Calculated properties

We ran r2SCAN on hexagonal ZnO (P63mc) with Bi substituting for 2.78% of the Zn atoms (1.2×10²¹ cm⁻³) (periodic dopants in the neutral charge state, lattice vectors of the r2SCAN-relaxed undoped host, spin-orbit effects omitted) (remark: not checked against measurements; one dopant per cell can't show mixed charge states) and found that its free-electron count per dopant is 1.

When an O atom (bonded to 2 Ga and 2 Zn; 3.34 Å from the defect) at an O vacancy holding one H (charge +1; as H on metal; the missing O was bonded to 2 Ga and 1 Zn; nearest metals Zn at 1.9 Å, Ga at 2.0 Å, Ga at 3.1 Å, Zn at 3.3 Å and Zn at 3.5 Å) in Ga-Zn-O in the amorphous phase (Ga:Zn at. ratio 1:1) is calculated with r2SCAN (remark: not checked against measurements; a learned potential made the glass; without the cell's charged background, about 0.2 eV higher per unit of positive charge; with the core hole its sign may differ), the initial-state O 1s binding energy relative to the average for oxygen in the defect-free film is 0.86 eV and the ΔE$_B$(O 1s, initial state) with respect to the same site in the defect-free cell is 0.25 eV.

We ran ωB97M-V/SMD//B3LYP-D4 on the second transition state in the aqueous cleavage of the Si-F bond of Si(OH)3-F by OH⁻ (4 further explicit waters, etchant at 1 mol/L, associative path; at this point: Si-F breaks) and found that its bond order (Wiberg) of the Si–F linkage to the departing fragment is 0.25, its central Si atomic charge (IAO) is 1.90 e and its intrinsic atomic orbital (IAO) charge of the departing fluorine is -0.65 e.

We ran PBEsol on polar orthorhombic HfO$_2$ (space group Pca2_1) with 6.25% of the cations replaced by Al and 6.25% by Nb (film orientation (001), biaxial strain 0%, one Hf$_{28}$Al$_2$Nb$_2$O$_{64}$ SQS, switching path: uniform, via tetragonal) (remark: not checked against measurements; the tetragonal structure is distorted) and found that its polarisation switching barrier is 51.6 meV per formula unit, its energy of the switched state referenced to the as-built state, dopants staying on the same sites is 3.2 meV per formula unit and its P$_{sp}$ (half the switching charge along c) is 49.8 μC cm⁻².

When Al(EtCp)(CH3) adsorbed on Al-terminated NiAl(100) is calculated with rev-vdW-DF2 (remark: an adsorbate's ring lies on the surface, and has nearly left its metal; some starts fell apart, so it may be short-lived), the net charge of the adsorbed species by Bader analysis is -2.29 e, the work function change upon adsorption at one adsorbate per 1.0 nm² is 0.19 eV and the highest-frequency harmonic mode of the adsorbate is 3008 1/cm.

When the etch step (*O)2Si(OH)2 + H2O(g) + H2O(g) → (*O)Si(OH)3 + *OH + H2O(g) (H2O breaking the Si-O back bond, with a second H2O as the proton's relay) on amorphous SiO$_2$ (4.1 OH/nm²) (four-coordinate silicon site, initial bond distances to oxygen 1.60, 1.63, 1.64 and 1.64 Å, 1.45 nm² cell) is calculated with ωB97M-V//r2SCAN+rVV10 with a CCSD(T) cluster correction (remark: not checked against measurements; one patch of a glass that a learned potential made; one site of one small amorphous model; the surface is metastable, as it has a lower form), the ΔE (separated reactants → separated products) is -0.14 eV and the ΔE$_{rxn}$ (separated reactants → adsorbed products, before desorption) is -0.80 eV.

When gaseous InMe2(OCH2CF3) (name: dimethyl(2,2,2-trifluoroethoxo)indium) is calculated with G0W0@ωB97X-D3(BJ)//ωB97X-D3(BJ) (remark: not checked against measurements), the E$_B$ of occupied level 20 (numbered from the HOMO, degenerate levels grouped) is 24.0 eV, the E$_B$ of occupied level 21 (numbered from the HOMO, degenerate levels grouped) is 24.4 eV, the E$_B$ of occupied level 22 (numbered from the HOMO, degenerate levels grouped) is 24.7 eV, the E$_B$ of occupied level 23 (numbered from the HOMO, degenerate levels grouped) is 30.2 eV, the E$_B$ of occupied level 24 (numbered from the HOMO, degenerate levels grouped) is 38.0 eV and the E$_B$ of occupied level 25 (numbered from the HOMO, degenerate levels grouped) is 40.6 eV.

We ran r2SCAN on tetragonal TiO$_2$ (I4$_1$/amd) (anatase, [110] tension, other stress components zero) (remark: past the first instability in r2SCAN) and found that its tensile Cauchy stress σ at a strain of 22.5% is 37.0 GPa, its tensile Cauchy stress σ at a strain of 25% is 39.6 GPa, its tensile Cauchy stress σ at a strain of 27.5% is 41.9 GPa, its tensile Cauchy stress σ at a strain of 30% is 43.7 GPa, its tensile Cauchy stress σ at a strain of 32.5% is 45.1 GPa and its tensile Cauchy stress σ at a strain of 35% is 46.3 GPa.